{"formula": "tetragonal In3Co", "sg": "P4_2/mnm, No. 136", "case": "(111) facet", "xc": "RPBE", "E_ads(H) from RPBE [eV]": -0.22, "DFT-RPBE OH adsorption energy [eV]": -0.24, "energy of adsorption of H minus that of OH using the Hammer–Hansen–Nørskov revised PBE (RPBE) functional [eV]": 0.03}
{"formula": "C40 niobium disilicide", "xc": "DFT-LDA", "density [g/cm³]": 5.83, "energy relative to the most stable decomposition products [meV atom⁻¹]": -221, "DOS at EF [per eV per atom]": 0.38, "experiment": "density = 5.659 g/cm³ (X-ray)"}
{"formula": "CaGe2O5", "sg": "Pbam", "xc": "r2SCAN meta-GGA", "K0 [GPa]": 167}
{"formula": "orthorhombic TcTi3", "sg": "Immm, No. 71", "case": "(011) facet", "xc": "r2SCAN meta-GGA", "surface energy γ [J/m²]": 2.2}
{"formula": "monoclinic BiLaCaSrO6", "sg": "Pc, No. 7", "xc": "r2SCAN meta-GGA", "high-frequency dielectric constant ε∞ (r2SCAN)": 4.16}
{"formula": "trigonal WHf5Ba24O36", "sg": "P-3, No. 147", "xc": "r2SCAN meta-GGA", "K0 [GPa]": 84}
{"formula": "Ba2PI", "sg": "R-3m", "case": "temperature: 300, carriers: electrons, doping: 19", "xc": "r²SCAN's bands with HSE06's correction to the gap (with spin-orbit coupling)", "theoretical Eg (with SOC) [eV]": 1.95}
{"formula": "cubic Pd32N", "sg": "P-43m, No. 215", "case": "no spin", "xc": "r2SCAN meta-GGA", "density [g/cm³]": 11.61, "cohesive energy per atom [eV/atom]": 4.07, "DOS at EF [per eV per atom]": 1.863}
{"formula": "Ba2GeN", "sg": "P21/c", "xc": "r2SCAN meta-GGA", "magnetization M [Bohr magnetons per atom]": 0.0}
{"formula": "monoclinic TmKBr4", "sg": "C2/c, No. 15", "case": "(110) facet", "xc": "r²SCAN+rVV10", "surface energy γ [J/m²]": 0.1}
{"formula": "SrAlSi5O2N7", "sg": "P1", "xc": "r2SCAN meta-GGA", "G-modulus [GPa]": 75, "E [GPa]": 193}
{"formula": "hexagonal Ir3W2B5", "sg": "P-6m2, No. 187", "xc": "r2SCAN meta-GGA", "K0 [GPa]": 320}